Computed values

Calculations on the neutral La vacancy (VLa) in MgLa2MoO6 in R-3 (30-atom cell, chemical potentials of the pure elements) with DFT (PBEsol) yield a defect formation energy of 4.2 eV. Calculations on a neutral Mg vacancy in MgZn2O3 in I-4m2 (30-atom cell, from the pure elements) with DFT (PBEsol) yield a defect formation energy of 8.2 eV.